Computed values

formula	symmetry	system	theory	remark	result
bare Cu(111)	-	reaction AlMe3 → C3H8Al* + H* (by C-H scission; AlMe3 = trimethylaluminium), 0.88 nm² cell, gas at 10 Pa	transition-state theory on rev-vdW-DF2//r2SCAN+rVV10	this method missed its lab check on sticking probabilities; assumes that the H is carried off	log10 of net reaction events per site per second at 150 °C, disregarding competing reactions -3.1; log10 of net reaction events per site per second at 250 °C, disregarding competing reactions -2.6; log10 of net reaction events per site per second at 350 °C, disregarding competing reactions -2.2; log10 of net reaction events per site per second at 450 °C, disregarding competing reactions -1.9
a-In–Ga–Zn–O with cation ratio In:Ga:Zn = 3:1:1	-	O atom (bonded to 1 In, 1 Ga and 1 Zn; to 2 In and 2 Zn without the defect; 3.49 Å from the defect) at interstitial H (charge -1; as a hydroxyl; nearest metals Zn at 2.5 Å, Ga at 2.5 Å, Zn at 2.5 Å, In at 2.6 Å and In at 2.8 Å)	r²SCAN	such values missed their lab check; a learned potential made the glass; it may ionize in a larger cell; metals trap two of the electrons, and in HSE06 such forms are almost never as stable as charge +1; includes a lasting rearrangement of the glass	¹⁷O NMR quadrupolar coupling parameter C_Q 4.51 MHz; η_Q 0.62
zinc-blende AlP	F-43m	Co on Al's site, charge -1, 3 unpaired electrons, no free-carrier scattering, 1e20 defects/cm³, 300 K, relaxation-time approximation	PBEsol (partly with r2SCAN force constants) + T-matrix and Boltzmann transport	the same calculation in r2SCAN missed its lab check on dopants that give free carriers; the defect's scattering is probably a little low; leaves out scattering by the defect's spin or reorientation	vibrational frequency below which modes carry 50% of the phonon heat flux 2.3 THz; phonon mean free path Λ corresponding to a normalized cumulative thermal conductivity of 50% 290 nm
reaction Co(acac)2* → Co(CH3C(O)CHC(CH2)O)(acac)* + H* on Si-terminated CoSi2(111)	-	acac: acetylacetonate	rev-vdW-DF2	this method puts whole depositions too far uphill	reaction energy with each species adsorbed separately -0.42 eV
α-germanium(II) telluride	-	selenium at the tellurium position (Se_Te), μ_i = μ_i(pure element) for every species	rev-vdW-DF2 with HSE06 band edges	not checked against measurements	midgap formation energy -0.27 eV; stable charge state q at midgap E_F 0.00 e
F-atom loss on electron ionization of gaseous SF5Cl (products: SF4Cl⁺ + F + 2 e⁻)	-	-	B2GP-PLYP-D3(BJ)//ωB97X-D3(BJ)	not checked against measurements	thermodynamic threshold energy at 0 K 13.17 eV
free-standing rs-MgO(110) (bulk space group Fm-3m, thickness of 10 cation layers)	-	2×2 cell, with 2 × (O replaced by 2 F) on each face per 50 Å² cell	r2SCAN+rVV10	not checked against measurements	average bond length d_avg in cation layer 1 from the surface (mean of both sides of the slab) 1.993 angstrom; average bond length d_avg in cation layer 2 from the surface (mean of both sides of the slab) 2.054 angstrom; average bond length d_avg in cation layer 3 from the surface (mean of both sides of the slab) 2.099 angstrom; average bond length d_avg in cation layer 4 from the surface (mean of both sides of the slab) 2.091 angstrom; average bond length d_avg in cation layer 5 from the surface (mean of both sides of the slab) 2.094 angstrom
Si dangling bond with two N and one O back bonds near the Si(001)/Si2N2O interface	-	3.4 Å into the amorphous Si2N2O from interface 2, total charge +1, reaction: Si-H + H on an anion → bare Si + H2	HSE	one path at one site in one model; the bonds that change differ from those named; the reactants have a lower arrangement; not checked against measurements	activation energy of the forward reaction 0.46 eV; ΔE_rxn -0.27 eV
amorphous In-Ga-Zn oxide (In:Ga:Zn = 1:4:1)	-	O atom (bonded to 1 In, 2 Ga and 1 Zn; 3.49 Å from the defect) at interstitial H (charge +1; as a hydroxyl; nearest metals Ga at 2.5 Å, In at 2.7 Å, Ga at 2.8 Å, In at 3.1 Å and Ga at 3.2 Å)	r²SCAN	such values missed their lab check; a learned potential made the glass	¹⁷O NMR quadrupolar coupling parameter C_Q -3.36 MHz; η_Q 0.65
third intermediate in the aqueous cleavage of the Si-O bond of SiF3-OSi(OH)3 (a cluster model of SiO2) by H2SO4	-	3 further explicit waters, etchant at 1 mol/L, its parts already together, associative path; at this point: adduct	ωB97M-V/SMD//B3LYP-D4	-	Si-O Wiberg bond order (bond to the leaving group) 0.34; intrinsic atomic orbital partial charge on the central silicon atom 1.97 e; IAO charge q(O) of the leaving atom -0.82 e
amorphous In-Ga-Zn oxide (In:Ga:Zn = 4:2:3)	-	In atom (bonded to 5 O; 3.86 Å from the defect) at interstitial H (charge -1; as H on metal; nearest metals In at 1.8 Å, In at 2.2 Å, Zn at 2.4 Å, In at 2.5 Å and In at 3.1 Å)	HSE06 on r2SCAN geometries	such values missed their lab check, which had only other elements; a learned potential made the glass; usually not the lowest form at this charge	¹¹⁵In quadrupolar coupling constant C_Q -136 MHz
first intermediate in the aqueous cleavage of the Si-H bond of Si-H on the dimer of a nine-atom cage cut from Si(100) and capped with H (a cluster model of silicon) by OH⁻	-	3 further explicit waters, etchant at 1 mol/L, associative path; at this point: adduct	B3LYP-D4/C-PCM	-	internuclear distance of the scissile Si–H bond to the leaving group 1.498 angstrom; Si–O distance to the incoming group 1.851 angstrom; entering group–reaction centre–leaving group bond angle 91 °
InGaZnO4 quenched into the amorphous state at 3 K ps⁻¹	-	O atom (bonded to 2 Ga and 1 Zn; 3.81 Å from the defect) at an O vacancy (charge 0; the missing O was bonded to 1 In, 1 Ga and 2 Zn; nearest metals Ga at 1.5 Å, Zn at 1.5 Å, In at 2.2 Å, Zn at 2.5 Å and Zn at 3.6 Å)	LAK on r2SCAN geometries	such values missed their lab check; a learned potential made the glass	¹⁷O NMR quadrupolar coupling parameter C_Q 4.76 MHz
hydroxylated anatase TiO2(001), with 4.7 terminal OH per nm²	-	etch step HBr(g) → Br (on 1 Ti) + H (on 1 O) (HBr splitting its H-Br bond, starting over Ti and O), 1.28 nm² surface cell	transition-state theory on rev-vdW-DF2//r2SCAN+rVV10	not checked against measurements	lg(r/s⁻¹) per free surface site at 25 °C, starting from the gas at a pressure of 1 Torr 3.8; lg(r/s⁻¹) per free surface site at 250 °C, starting from the gas at a pressure of 1 Torr 3.3; lg(r/s⁻¹) per free surface site at 600 °C, starting from the gas at a pressure of 1 Torr 3.3; log10 of the first-order rate constant in s⁻¹ for reaction of the adsorbed reactant at 25 °C 10.1; log10 of the first-order rate constant in s⁻¹ for reaction of the adsorbed reactant at 250 °C 10.9
hydrogen-passivated Si(100)-2×1 surface with a single H on every dimer atom	-	N atom (in C6H18N3Sn; bonded to 2 C and Sn; one of 3 alike) of reacted Sn(NMe2)4 (split into C6H18N3Sn (on Si) and C2H6N (on Si)), at a coverage of 0.85/nm²	r2SCAN ΔSCF on r2SCAN+rVV10 geometries	not checked against measurements; other products may be lower	ΔBE(N 1s) relative to N bound to 2 C and Sn in TDMASn vapor -1.09 eV; N 1s core-level shift in the initial-state approximation, referenced to N bonded to 2 C and Sn in gaseous tetrakis(dimethylamino)tin 0.27 eV; final-state (screening) part of the N 1s shift (relative to N bonded to 2 C and Sn in gaseous Sn(NMe2)4) -1.36 eV
SnO2 (space group P42/mnm) with 2.08% of the Sn atoms replaced by Bi (5.7×10²⁰ cm⁻³)	-	neutral dopants arranged periodically, fixed undoped r2SCAN cell, without spin-orbit interaction	r²SCAN	not checked against measurements; its carriers are neither clearly free nor bound; the conduction band edge is ill-defined	doping-induced shift of the lowest sublevel of the split conduction band edge (majority spin) -0.647 eV; fraction of the majority-spin conduction-band-edge spectral weight in the lowest of its split levels 48 %; change in energy on doping of the second-lowest component of the split majority-spin conduction band edge 0.454 eV; spectral weight of the second-lowest level into which the conduction band edge splits (majority spin) 51 %